Crystal & Space group & Case & Method & Remark & Result \\
\hline
As4Sc5Se & Immm, No. 71 & neutral scandium-site vacancy (site 2 of 3), 30 atoms per supercell, pure elements as reference & DFT (LDA) & doubtful: it includes the strain energy of another functional's geometry & formation energy 4.86 eV \\
Cu3NiTi12 & I4/mmm, No. 139 & - & DFT (r2SCAN) & - & volume 15.6 Å³ per atom \\
Ge2Sc5Te2 & Cmce, No. 64 & arsenic dopant on a germanium site, 1 out of 8 & DFT-PBEsol & - & density of states within about 0.4 eV of the Fermi level 0.801 states/eV per atom \\
B11 CuTi & - & tantalum dopant on a titanium site, 1 out of 16 & r2SCAN+rVV10 & - & substitution energy 0.32 eV \\